a Ga vacancy near the interface of Al2O3 on In0.5Ga0.5As(110), 1.0 Å into the In0.5Ga0.5As from interface 1, the upper (110) face of In0.5Ga0.5As against Al2O3, at a site bonded to 3 As + 1 O
functional: TASK
remark: one site in one model; one charge is only metastable; includes a wider rearrangement of the stack; not converged with the cell's size; the same calculation in HSE06 missed its lab check
transition level above valence band of In0.5Ga0.5As (0/-1): -0.23 eV
transition level above valence band of In0.5Ga0.5As (-1/-3): 0.89 eV

reaction Mo(CH2CHCH2)Cp(CO)2* → Mo(cyclo[CCHCHCHCH])(CH2CHCH2)(CO)2* + H* on Mo(321) precovered with 10.8 H per nm², cell cross-section 1.67 nm^2
functional: rev-vdW-DF2
remark: the barrier may be too high, as the path starts above the reactants' lowest state; the barrier may be too low, as DFT didn't follow the whole path
C-H distance in the transition state (breaking bond): 1.38 Å
magnitude of the transition state's imaginary frequency (rigid slab): 444 cm-1
net Bader charge on the adsorbate in the transition state: -2.21 e
zero-point correction to the forward barrier: -0.07 eV

CH₂NH on Al-terminated Ni₂Al₃(101̄1)
functional: rev-vdW-DF2
shortest bond from adsorbate C to surface Al: 2.08 Å
shortest bond from adsorbate N to surface Al: 1.97 Å
C-H bond length within the adsorbate: 1.10 Å
C-N bond length within the adsorbate: 1.51 Å
N-H bond length within the adsorbate: 1.03 Å

intermediate in the aqueous oxidation of the Si-Ge bond of Si(OH)3-GeH3 (a cluster model of SiGe) by H2O2 with HCl, 3 further explicit waters, etchant at 1 mol/L, its parts already together, multistep oxidation; at this point: adduct
functional: B3LYP-D4/C-PCM
Si-Ge distance (bond to the leaving group): 2.402 Å

Br in place of one Si atom 1.9 Å below the Co/Si-terminated CoSi2(110) surface
functional: rev-vdW-DF2
remark: this method missed its lab check on pure metals; metastable, as the impurity lies over 1 eV lower away from the site
substitution energy (Br taken from gaseous HBr minus ½ H2, Si returned to solid Si): 3.25 eV
segregation energy (from the like site 3.8 Å deep, negative if this site is favored): 0.13 eV

amorphous In-Ga-Zn oxide (In:Ga:Zn = 5:1:6), In atom (neighbours O at 2.04, 2.05 and 2.31 Å; H at 2.13 Å; nearest metal Zn at 2.97 Å; 2.1 Å from the defect) with the most spin in its sphere at an O vacancy holding one H (charge 0; as H on metal; the missing O was bonded to 1 In, 1 Ga and 1 Zn; nearest metals Ga at 2.0 Å, In at 2.1 Å, Zn at 2.5 Å, Zn at 3.3 Å and Zn at 3.7 Å)
functional: HSE06 on r2SCAN geometries
remark: not checked against measurements; a learned potential made the glass; it may ionize in a larger cell; this method's Ga and In couplings were 30 to 70% too small in two measured radicals; the isotropic part lacks core polarization; this form is never the stable one in HSE06
isotropic ¹¹⁵In hyperfine coupling: 5334 MHz
principal ¹¹⁵In hyperfine value (smallest in size): 5227 MHz
principal ¹¹⁵In hyperfine value (middle in size): 5233 MHz
principal ¹¹⁵In hyperfine value (largest in size): 5541 MHz

the reaction Zr(MeCp)* → Zr(cyclo[C(CH2)CHCHCHCH])* + H* on Al-terminated D023-ZrAl3(110)
functional: harmonic transition-state theory on RPBE//rev-vdW-DF2
remark: the barrier may be too low, as DFT didn't follow the whole path
log10 of the forward rate constant in s⁻¹ (200 °C): 1.8
log10 of the forward rate constant in s⁻¹ (300 °C): 3.7
log10 of the forward rate constant in s⁻¹ (400 °C): 4.9
log10 of the backward rate constant in s⁻¹ (300 °C, per site at unit coverages): 7.2

protonolysis channel of the gas-phase Co(CH₂CHCH₂)(CO)₃ + (CH₃)₃CNH₂ reaction leading to Co((CH₃)₃CNH)(CO)₃ + CH₃CHCH₂
functional: transition-state theory with Eckart tunneling on r2SCAN-D4//ωB97X-D3(BJ)
remark: the same calculation in ωB97M-V missed its lab check on rates; needs a change of spin, so may be far slower
log10 of the rate constant in cm³ molecule⁻¹ s⁻¹ (100 °C, triplet path, high-pressure limit): -36.1
log10 of the rate constant in cm³ molecule⁻¹ s⁻¹ (200 °C, triplet path, high-pressure limit): -31.6
log10 of the rate constant in cm³ molecule⁻¹ s⁻¹ (300 °C, triplet path, high-pressure limit): -28.5
log10 of the rate constant in cm³ molecule⁻¹ s⁻¹ (400 °C, triplet path, high-pressure limit): -26.3